DFT results

scheelite-type SrZnF₄ was studied in r²SCAN, where its mean on site force constant (Sr) equals 141 N/m, its mean on site force constant (Zn) equals 199 N/m and its mean on site force constant (F) equals 99 N/m. Within r²SCAN, pyrite-type CdS2 [Pa-3] is found to have a static permittivity of 13.